Calculated properties

Crystal & Space group & Case & Method & Result & experiment \\
\hline
PtAg$_3$ & P6$_3$/mmc & - & GGA-PBEsol & lowest optical phonon at the zone centre (negative if imaginary) 67.44 cm⁻¹; resistivity from phonons at 300 K (in the basal plane) 3.074 μΩ cm; resistivity from phonons at 300 K (along c) 2.251 μΩ cm; electron-phonon coupling constant λ 0.109; electrons' mean free path at 300 K 41.19 nm & - \\
Nb4B2SnSe & P-6m2 & on the lattice of Nb4B2SnS & r²SCAN & lowest optical phonon at the zone centre (negative if imaginary) 97.86 cm⁻¹ & - \\
Pb$_3$GeS$_4$ & R$\bar{3}$m & - & GGA-PBEsol & lowest optical phonon at the zone centre (negative if imaginary) -53.96 cm⁻¹ & - \\
SrCaO$_2$ & P4/mmm & under an applied pressure of 6 GPa & r²SCAN & lowest optical phonon at the zone centre (negative if imaginary) 154.0 cm⁻¹; mean lattice thermal conductivity at 300 K 14.50 W/(m K); lattice thermal conductivity across the c axis at 300 K 15.24 W/(m K); lattice thermal conductivity along the c axis at 300 K 13.00 W/(m K); mean lattice thermal conductivity at 300 K with a single isotope of each element 14.66 W/(m K) & - \\
CrBr$_2$Cl & P1 & - & r2SCAN+rVV10 & lowest optical phonon at the zone centre (negative if imaginary) 76.45 cm⁻¹ & - \\
ScInAlN$_3$ & P3m1 & - & GGA-PBEsol & lowest optical phonon at the zone centre (negative if imaginary) 131.9 cm⁻¹; mean electronic relative permittivity 8.224; mean lattice thermal conductivity at 300 K 9.389 W/(m K); lattice thermal conductivity across the c axis at 300 K 10.05 W/(m K); lattice thermal conductivity along the c axis at 300 K 8.056 W/(m K); mean lattice thermal conductivity at 300 K with a single isotope of each element 9.395 W/(m K) & - \\
Li$_4$Al$_3$ & Immm & - & GGA-PBEsol & lowest optical phonon at the zone centre (negative if imaginary) -33.26 cm⁻¹ & - \\
YZrF$_6$ & Fm$\bar{3}$m & - & GGA-PBEsol & lowest optical phonon at the zone centre (negative if imaginary) 59.10 cm⁻¹ & - \\
cubic Laves phase NbCr$_2$ & - & [110] axis strained uniaxially by -2.4% & PET-OMat-S (machine-learned potential) & lowest optical phonon at the zone centre (negative if imaginary) 187.2 cm⁻¹ & - \\
AcCuOTe & P4/nmm & +2% biaxial strain in the (001) plane, other dimensions held & GGA-PBEsol & lowest optical phonon at the zone centre (negative if imaginary) -30.67 cm⁻¹ & - \\
TaPt$_6$Si$_4$ & P$\bar{6}$m2 & - & PET-OMat-S (machine-learned potential) & lowest optical phonon at the zone centre (negative if imaginary) 43.51 cm⁻¹ & - \\
Ga$_4$AlAsSb$_4$ & R3m & - & r²SCAN & lowest optical phonon at the zone centre (negative if imaginary) 36.05 cm⁻¹ & - \\
CsGeSbCl$_6$ & P312 & - & PET-OMAD-S (machine-learned potential) & lowest optical phonon at the zone centre (negative if imaginary) -74.94 cm⁻¹ & - \\
Lu$_2$Zr$_2$S$_7$ & Fd$\bar{3}$m & - & SevenNet-l3i5 (machine-learned potential) & lowest optical phonon at the zone centre (negative if imaginary) -29.78 cm⁻¹ & - \\
KTlSeS & Ima2 & - & GGA-PBEsol & lowest optical phonon at the zone centre (negative if imaginary) 42.02 cm⁻¹ & - \\
Ir$_2$CoAl$_4$ & R$\bar{3}$m & - & r²SCAN & lowest optical phonon at the zone centre (negative if imaginary) 76.58 cm⁻¹ & - \\
LaBi2O4Br & P4/mmm & -1.6% uniaxial strain along [100] & GGA-PBEsol & lowest optical phonon at the zone centre (negative if imaginary) 52.76 cm⁻¹; mean electronic relative permittivity 6.186; long-wavelength refractive index (mean over directions) 2.487 & - \\
B5PAsSb3 & R3m & -0.75% biaxial strain in the (10-10) plane & GGA-PBEsol & lowest optical phonon at the zone centre (negative if imaginary) 69.55 cm⁻¹ & - \\
Al$_5$PAs$_4$ & I$\bar{4}$ & - & PET-OMAD-S (machine-learned potential) & lowest optical phonon at the zone centre (negative if imaginary) 105.4 cm⁻¹; mean lattice thermal conductivity at 300 K 39.26 W/(m K); lattice thermal conductivity across the c axis at 300 K 39.87 W/(m K); lattice thermal conductivity along the c axis at 300 K 38.03 W/(m K); mean lattice thermal conductivity at 300 K with a single isotope of each element 39.26 W/(m K) & - \\
Kr & P6$_3$/mmc & under an applied pressure of 1 GPa & vdW-DF3-opt1 & lowest optical phonon at the zone centre (negative if imaginary) 37.30 cm⁻¹ & - \\
α-quartz SiO$_2$ & - & under an applied pressure of 8 GPa & GGA-PBEsol & lowest optical phonon at the zone centre (negative if imaginary) 146.2 cm⁻¹; mean lattice thermal conductivity at 300 K 12.39 W/(m K); lattice thermal conductivity across the c axis at 300 K 8.353 W/(m K); lattice thermal conductivity along the c axis at 300 K 20.45 W/(m K); mean lattice thermal conductivity at 300 K with a single isotope of each element 12.43 W/(m K) & SiO2 (low quartz, P3121) at ambient pressure: thermal conductivity = 6.2 W/(m K) (single crystal, in the basal plane, 298 K); SiO2 (quartz, P3121) at ambient pressure: thermal conductivity = 7.5 W/(m K) (298 K, approximate), thermal conductivity = 13 W/(m K) (single crystal, along c, approximate value) \\
TaV$_2$SiC$_4$ & P3m1 & +2% equibiaxial strain in (10$\bar{1}$0) & PET-OMat-S (machine-learned potential) & lowest optical phonon at the zone centre (negative if imaginary) 60.71 cm⁻¹ & - \\
Ca$_3$SiF$_2$ & Cmcm & - & HSE06 & lowest optical phonon at the zone centre (negative if imaginary) 66.72 cm⁻¹ & - \\
Cd4HgS3Te2 & R3m & +4.5% shear strain between [11-20] and [1-100] & PET-OMat-S (machine-learned potential) & lowest optical phonon at the zone centre (negative if imaginary) 19.35 cm⁻¹ & - \\